Simulation summary

formula & space group & system & theory & remark & result \\
\hline
TaSn$_{4}$S$_{7}$Se$_{3}$ & P3m1 & neutral S self-interstitial (S$_\text{i}$), 45-atom cell & HSE06+D3(BJ) & - & density of states within about 0.4 eV of the Fermi level 0.124 states/eV per atom \\
Ti$_{10}$Sn$_{7}$ & P$\bar{3}$1m & Hf replacing Ti (Hf$_\text{Ti}$) (14-fold site), 1 in 20 & r2SCAN meta-GGA & - & substitution energy 0.09 eV \\
Sc4C3 & I-43d & - & PET-OMat-S (machine-learned potential) & - & volume 13.5 Å³ per atom \\
AlBP$_{2}$ & Pmn2$_{1}$ & Zn replacing Al (Zn$_\text{Al}$), 1 in 8 & PET-OMat-S (machine-learned potential) & - & substitution energy 0.82 eV \\
Sc3Pt2Au & P4/mmm & neutral Au-on-Sc antisite (8-fold site), 24-atom cell, from the pure elements & r2SCAN+SOC & - & defect formation energy 1.50 eV \\
Cu$_{3}$ZnAl$_{2}$(001) slab & Imma & 12.5 Å film & vdW-DF2 & - & work function 4.84 eV \\
Ba$_{2}$SrAg(010) slab & Pnma & 11.1 Å film & MACE-MPA-0 (machine-learned potential) & - & surface energy 0.24 J/m² \\
TiWCN & P3 & V substituting for Ti (site 3 of 3), 1 in 9 & r2SCAN meta-GGA & - & density of states within about 0.4 eV of the Fermi level 0.323 states/eV per atom \\
Ga5As3Se3 & Pmm2 & Sn substituting for Ga (next to 3 As and 1 Se), 1 in 30 & HSE06 hybrid DFT & doubtful & substitution energy 1.93 eV \\
SrFeN$_{2}$ & - & (110)-cut slab, about 9 Å thick (on the ordered crystal's own axes), with As for the outermost N & r2SCAN meta-GGA & - & density of states within about 0.2 eV of the Fermi level 0.530 states/eV per atom \\
KTl$_{2}$F$_{7}$ & Cmmm & - & DFT-LDA & doubtful: it includes the strain energy of another functional's geometry & energy of formation -2.21 eV per atom \\
ScAgGe(10$\bar{1}$0) slab & P$\bar{6}$2m & 7.9 Å film & DFT (PBEsol) & - & density of states within about 0.2 eV of the Fermi level 0.528 states/eV per atom \\
ordered MoS$_{1.5}$Te$_{0.5}$ & Pmc2$_{1}$ & nanosheet, 1 layer & HSE06 hybrid DFT & doubtful & ionization potential 6.46 eV \\
Ta$_{4}$Ru$_{3}$RhGa$_{2}$Al$_{2}$ & Imm2 & - & r2SCAN meta-GGA & doubtful: the cell and its end members may not have kept one structure & energy of mixing from Ta2Rh2GaAl and Ta2Ru2GaAl in the P-6m2 structure -11.50 meV/atom \\
BaSr2Ti3O9 & P4/mmm & neutral Sr vacancy, 30-atom cell & DFT (PBEsol) & doubtful: the moment doesn't fit the electron count, so bands are partly filled on this k-mesh & net spin moment of the cell 1.097 μB; largest spin moment on one atom 0.097 μB \\
Sr3RhIn3Sn2 & P-62m & (10-10) surface, 20.0 Å film & HISS & - & calculated band gap 0.00 eV \\